{"compound": "FeV(BO3)2", "space_group": "R-3", "method": "DFT-PBE", "largest atomic moment [μB]": 3.67, "magnetisation [T]": 0.38, "size of the spin polarisation at Fermi level [%]": 100}
{"compound": "trigonal NaTi6Cl16", "space_group": "P-3m1", "method": "r2SCAN+rVV10", "remark": "the magnetic order is undecided", "largest atomic moment [μB]": 1.05, "magnetisation [T]": 0.07, "size of the spin polarisation at Fermi level [%]": 100, "lead of parallel spins over the best other order [meV per magnetic atom]": -32}
{"compound": "Tl3MnBr5", "space_group": "Cmcm", "method": "r2SCAN+rVV10", "largest atomic moment [μB]": 4.34, "magnetisation [T]": 0.00, "lead of parallel spins over the best other order [meV per magnetic atom]": -64}
{"compound": "monoclinic RbGd2F7", "space_group": "C2/m", "method": "DFT-PBE", "largest atomic moment [μB]": 6.84, "magnetisation [T]": 1.04, "lead of parallel spins over the best other order [meV per magnetic atom]": 0.0}
{"compound": "monoclinic MnRhO3", "space_group": "Cc", "method": "r2SCAN+U", "largest atomic moment [μB]": 3.54, "magnetisation [T]": 0.89, "size of the spin polarisation at Fermi level [%]": 100, "lead of parallel spins over the best other order [meV per magnetic atom]": 57.4}
{"compound": "cubic Cs2MnI6", "space_group": "Fm-3m", "method": "r2SCAN+U", "largest atomic moment [μB]": 4.16, "magnetisation [T]": 0.09, "size of the spin polarisation at Fermi level [%]": 59, "lead of parallel spins over the best other order [meV per magnetic atom]": 33.2}
{"compound": "orthorhombic LiMn5Au3", "space_group": "Amm2", "method": "DFT-r2SCAN", "largest atomic moment [μB]": 4.04, "magnetisation [T]": 0.00, "size of the spin polarisation at Fermi level [%]": 0.0, "lead of parallel spins over the best other order [meV per magnetic atom]": -298}
{"compound": "monoclinic CuHgO2", "space_group": "P21/c", "method": "r2SCAN+rVV10", "largest atomic moment [μB]": 0.61, "magnetisation [T]": 0.00, "lead of parallel spins over the best other order [meV per magnetic atom]": -21}
{"compound": "trigonal Fe2Ru(CN)6", "space_group": "P-31m", "method": "DFT-r2SCAN", "largest atomic moment [μB]": 3.43, "magnetisation [T]": 0.00}
{"compound": "cubic CoMnI", "space_group": "F-43m", "method": "r2SCAN+rVV10", "largest atomic moment [μB]": 3.80, "magnetisation [T]": 1.13, "size of the spin polarisation at Fermi level [%]": 76, "lead of parallel spins over the best other order [meV per magnetic atom]": 84}
{"compound": "monoclinic NaMn2ScO6", "space_group": "P21/m", "method": "DFT-r2SCAN", "largest atomic moment [μB]": 2.45, "magnetisation [T]": 0.00, "lead of parallel spins over the best other order [meV per magnetic atom]": -5.5}
{"compound": "monoclinic AgCrPS5", "space_group": "C2/m", "method": "r2SCAN+rVV10", "largest atomic moment [μB]": 2.42, "magnetisation [T]": 0.14, "size of the spin polarisation at Fermi level [%]": 100, "lead of parallel spins over the best other order [meV per magnetic atom]": 9}
{"compound": "orthorhombic UNpFeB6", "space_group": "Pbam", "method": "DFT-r2SCAN", "largest atomic moment [μB]": 2.87, "magnetisation [T]": 0.67, "size of the spin polarisation at Fermi level [%]": 52, "lead of parallel spins over the best other order [meV per magnetic atom]": 31}
{"compound": "rhombohedral MoBrCl2", "space_group": "R-3c", "method": "r2SCAN+U+rVV10", "largest atomic moment [μB]": 2.16, "magnetisation [T]": 0.11, "lead of parallel spins over the best other order [meV per magnetic atom]": -79}
{"compound": "Fe2ZnP2", "space_group": "P-4m2", "method": "r2SCAN+rVV10", "largest atomic moment [μB]": 2.51, "magnetisation [T]": 0.00, "size of the spin polarisation at Fermi level [%]": 0.0}
{"compound": "Gd2Pt3AuGe4", "space_group": "P-4m2", "method": "DFT-r2SCAN", "largest atomic moment [μB]": 7.09, "magnetisation [T]": 0.00, "size of the spin polarisation at Fermi level [%]": 0.0, "lead of parallel spins over the best other order [meV per magnetic atom]": -2}